Calculated properties

Sc₃Ru₂IrAl₃ (#189), neutral ruthenium vacancy (VRu), periodic cell with 27 atoms | r2SCAN meta-GGA | mean outward shift of the defect site's first shell of neighbours: 0.061 Å | largest shift of a host atom: 0.104 Å
CaMg₄Au₂ (#136), neutral magnesium-on-gold antisite (MgAu), periodic cell with 28 atoms | r2SCAN meta-GGA | mean outward shift of the defect site's first shell of neighbours: 0.146 Å | largest shift of a host atom: 0.214 Å
SrMgLaIn (#216), neutral lanthanum-on-magnesium antisite (LaMg), periodic cell with 32 atoms | DFT (PBEsol) | mean outward shift of the defect site's first shell of neighbours: 0.093 Å | largest shift of a host atom: 0.243 Å
GaAl₅As₃Sb₃ (#6), neutral antimony vacancy (VSb) (site 3 of 3), periodic cell with 24 atoms | r2SCAN meta-GGA | mean outward shift of the defect site's first shell of neighbours: -0.223 Å | largest shift of a host atom: 0.676 Å
Nb₆RhAu (#200), neutral gold vacancy (VAu), periodic cell with 32 atoms | r2SCAN meta-GGA | mean outward shift of the defect site's first shell of neighbours: -0.048 Å | largest shift of a host atom: 0.051 Å
ordered Sn₀.₂₅Ge₀.₇₅Se₀.₈₇₅Te₀.₁₂₅ (#6), neutral germanium vacancy (VGe) (site 5 of 6), periodic cell with 32 atoms | r2SCAN+rVV10 (remark: doubtful: the cells may differ in a second way, such as a distortion that only some of them made, so their differences needn't come from the stated change) | mean outward shift of the defect site's first shell of neighbours: 0.458 Å | largest shift of a host atom: 1.281 Å
Mg₆CrNiO₈ (#123), neutral magnesium vacancy (VMg) (site 2 of 3), periodic cell with 32 atoms | r2SCAN meta-GGA | mean outward shift of the defect site's first shell of neighbours: 0.114 Å | largest shift of a host atom: 0.144 Å
ordered BaIn₂.₅Al₁.₅ (#115), neutral aluminum vacancy (VAl) (4-fold site), periodic cell with 30 atoms | r2SCAN meta-GGA | mean outward shift of the defect site's first shell of neighbours: 0.148 Å | largest shift of a host atom: 0.196 Å